Pt(111) (clean surface), surface Pt atom (bonded to 9 Pt, and to Cl of the adsorbate; level with the adsorbate-free surface's top heavy atom; one of 4 alike) beside the adsorbed product of the step TaCl5 → TaCl4* + Cl*, coverage 0.94 per nm²; r²SCAN on r²SCAN+rVV10 geometries (remark: the program warned about the relaxation's electronic state; the product may have lower forms); atoms-in-molecules (AIM) charge on Pt in the ground state 0.05 e; final-state Bader charge of Pt, including the core-hole charge 0.10 e; initial-state Pt 4f7/2 CLS range over like atoms (max − min) 0.28 eV
an extra Pt atom in amorphous Ni50Ta50, relaxed from the largest voids, mean over sites; r2SCAN (remark: a learned potential made the glass); Bader effective charge of Pt at the easiest hop's saddle, positive for electron loss -1.44 e; V_Bader(Pt) at the lowest-barrier saddle point 19.6 Å3; on-site magnetic moment of platinum at the saddle point of the lowest-activation-energy hop 0 Bohr magnetons; shortest interatomic distance to Pt at the saddle point of the minimum-barrier jump 2.44 Å